Simulation summary

Formula & Symmetry & Case & Method & Remark & E$_f$ [eV] \\
\hline
LaAgSeTe & R-3m & neutral Ag vacancy, 32-atom cell, from the pure elements & r²SCAN-L & doubtful: it includes the strain energy of another functional's geometry & 0.71 \\
Cs$_3$H$_2$Br & #164 & neutral V$_{H}$, 24-atom simulation cell, with respect to the elemental phases & r²SCAN & - & 0.82 \\
La$_2$Pt$_3$AgSn$_4$ & #115 & neutral V$_{La}$, 30-atom simulation cell, with respect to the elemental phases & r²SCAN+SOC & doubtful: it includes the strain energy of another functional's geometry & 4.38 \\
Cd3HgZn3S7 & R3m & neutral Cd vacancy (site 2 of 3), 42-atom cell, from the pure elements & r²SCAN & - & 3.93 \\
Ca$_2$RhPdN & #123 & neutral V$_{Pd}$, 40-atom simulation cell, with respect to the elemental phases & GGA-PBEsol & - & 0.45 \\
Ta$_2$RhC & #166 & neutral V$_{Rh}$, 28-atom simulation cell, with respect to the elemental phases & HSE & doubtful: it includes the strain energy of another functional's geometry & 3.32 \\
ZrNi$_8$Zn$_3$ & #156 & neutral Zr$_{Ni}$ (site 2 of 4), 36-atom simulation cell, with respect to the elemental phases & GGA-PBEsol & - & -0.56 \\
Sn$_3$As$_2$Se$_6$ & #147 & neutral As$_{Sn}$ (8-fold site), 33-atom simulation cell, with respect to the elemental phases & SCAN & doubtful: it includes the strain energy of another functional's geometry & 1.83 \\
Mg$_5$Rh$_4$Ga$_2$ & #2 & neutral V$_{Ga}$, 33-atom simulation cell, with respect to the elemental phases & PET-OMAD-S (machine-learned potential) & - & 2.67 \\
HfTi$_7$C$_2$N$_2$ & #25 & neutral V$_{C}$ (site 1 of 2), 36-atom simulation cell, with respect to the elemental phases & GGA-PBEsol & - & 2.74 \\
InGeGaTe3 & P3m1 & neutral Te vacancy (next to 3 Ga and 3 Ge), 24-atom cell, from the pure elements & r²SCAN & - & 1.59 \\
Mg5Sc3 & I4/mmm & neutral Mg-on-Sc antisite (8-fold site), 32-atom cell, Mg-rich & GGA-PBEsol & - & 0.29 \\